First-principles data

| Formula | Space group | Case | Method | Remark | Result | lab value |
|---|---|---|---|---|---|---|
| tetragonal YZrP2 | P4/mmm | - | RPA@r²SCAN | - | formation energy from the elements -1.6 eV atom⁻¹ | - |
| triclinic ordered Ba0.5Sr0.5C2 | P-1 | - | PBEsol | - | polycrystalline shear wave velocity 1.794 km s⁻¹; Debye characteristic temperature from elastic data 220.1 K | - |
| orthorhombic Ti4Ru3Ag | Pmmm | on the lattice of Ti4Ru3Cu | WC | - | DOS within ~0.2 eV of EF 0.677 states/eV per atom | - |
| tetragonal BeHg4Se5 | I-4 | +2% biaxial strain in the (001) plane, other dimensions held | PBE0 | - | computed direct band gap 1.067 eV | - |
| tetragonal MgCd2HgS4 | I-42m | - | PBEsol | - | volume per atom 24 Å^3/atom | - |
| orthorhombic HfPdGe | Pnma | - | r2SCAN | - | volume per atom 17 Å^3/atom | - |
| β-cristobalite SiO2 | I-42d | +1.6% biaxial strain in the (001) plane | r²SCANh | - | computed band gap 7.3 eV | unstrained SiO2 (amorphous, fused silica): band gap 9.0 eV (298 K) |
| cubic HfRuTe | F-43m | - | WC | - | Voigt–Reuss–Hill shear modulus 60.98 GPa; VRH Young's modulus 161.4 GPa; c11 241.6 GPa; c12 107.1 GPa; c44 57.14 GPa | - |
| orthorhombic ordered HgSe0.5Te0.5 | Pmmn | on the lattice of Sn2SeTe | SOGGA11 | doubtful | DOS within ~0.2 eV of EF 0.496 states/eV per atom | - |
| Eu2CdBi2 | Cmc21 | - | HSE06 | doubtful: it relaxed to a cell whose proportions differ from the given one's by over 8% | computed band gap 0.2 eV | - |
| tetragonal CsInS2 | I4/mcm | - | optB88-vdW | - | directionally averaged hole effective mass (harmonic mean) 0.736 mₑ | - |
| Hf3C2 | P-3m1 | - | r2SCAN | - | formation energy from the elements -0.9 eV atom⁻¹ | - |
| tetragonal Li2InAlTe4 | I-4 | - | PBEsol | - | ε∞ (isotropic average) 6.858; orientationally averaged refractive index in the long-wavelength limit 2.619 | - |
| triclinic IBrCl2 | P-1 | at 2 GPa | LDA | - | volume per atom 26 Å^3/atom | - |
| orthorhombic Sr2Pt2Cd | Immm | - | PET-OMat-S (machine-learned potential) | - | formation energy from the elements -0.8 eV atom⁻¹ | - |
| MgLa2SiO6 | R-3 | - | r2SCAN | - | lowest zone-center optical phonon frequency (negative if imaginary) 45.23 1/cm; ε∞ (isotropic average) 4.362; orientationally averaged refractive index in the long-wavelength limit 2.089; refractive index difference ne − no -0.017 | - |
| tetragonal Mn2B | I4/mcm | +2% biaxial strain in the (100) plane | HSEsol | without LO-TO splitting | ω_max(Γ) 640 1/cm | - |
| orthorhombic TaWMo2P4 | Pmm2 | - | vdW-DF-cx | doubtful: it includes the strain energy of another functional's geometry | formation energy from the elements -0.7 eV atom⁻¹ | - |
| triclinic Li2MgSiSe3S | P1 | - | B3LYP | - | computed band gap 4.3 eV | - |
| rhombohedral CaSc2ZrO6 | R3 | at 2.5 GPa | HSE06+BSE | - | binding energy Eb of the lowest-energy direct exciton 0.904 eV; lowest optically allowed excitonic transition energy 5.293 eV; BSE refractive index at 589 nm 2.138 | - |
| monoclinic BeZn3Te3S | Cm | - | BLYP | doubtful: it includes the strain energy of another functional's geometry | formation energy from the elements -0.6 eV atom⁻¹ | - |
| HgBeZn2S2Se2 | P2 | +3% shear strain between [001] and [010] | r2SCAN | without LO-TO splitting | ω_max(Γ) 466 1/cm | - |
| rhombohedral Zr2GeC | R-3m | - | PET-MAD-S 1.6 (machine-learned potential) | - | Voigt–Reuss–Hill shear modulus 61.29 GPa; VRH Young's modulus 161.9 GPa; c11 256.7 GPa; c12 84.81 GPa; c13 123.5 GPa; c33 182.4 GPa | - |
| monoclinic CsZnInBr2Cl4 | C2 | - | DD-r²SCANH | - | computed band gap 6.5 eV | - |
| dolomite-type SrMgC2O6 | - | +2% biaxial strain in the (0001) plane | r²SCAN+D3(BJ) | without LO-TO splitting | ω_max(Γ) 1444 1/cm | - |
| monoclinic GePtS3Se | C2/m | - | PET-OMAD-S (machine-learned potential) | - | Voigt–Reuss–Hill shear modulus 31.44 GPa; VRH Young's modulus 78.39 GPa; Poisson's ratio νH in the Hill approximation 0.247; polycrystalline longitudinal sound velocity 3.929 km s⁻¹; polycrystalline shear wave velocity 2.278 km s⁻¹; Debye characteristic temperature from elastic data 276.2 K | - |
| tetragonal MoCu6Zn | P4/mmm | - | PBEsol | - | DOS within ~0.2 eV of EF 0.711 states/eV per atom; Voigt–Reuss–Hill shear modulus 53.04 GPa; VRH Young's modulus 144.1 GPa; c11 209.1 GPa; c12 144.1 GPa; c13 158.6 GPa | - |
| orthorhombic AlCu | Cmcm | on the lattice of SnCu | HSE12+SOC | - | computed band gap 0.0 eV | unstrained AlCu (body-centered orthorhombic): band gap 0 eV (metallic, no gap) |
| hexagonal TaCu2 | P6/mmm | - | MACE-MPA-0 (machine-learned potential) | - | lowest zone-center optical phonon frequency (negative if imaginary) 86.66 1/cm | - |
| MgZn4Se3Te2 | R3m | +2% biaxial strain in the (0001) plane | r2SCAN | without LO-TO splitting | ω_max(Γ) 303 1/cm | - |
| TiNbWRu | Pmmm | - | MACE-MPA-0 (machine-learned potential) | - | formation energy from the elements -0.3 eV atom⁻¹ | - |
| rhombohedral Ga4BAs5 | R3m | -0.5% uniaxial strain along [11-20] | GFN1-xTB (tight binding) | - | strain energy per atom 0.135 meV atom⁻¹; uniaxial stress σ (positive in tension) -0.407 GPa | - |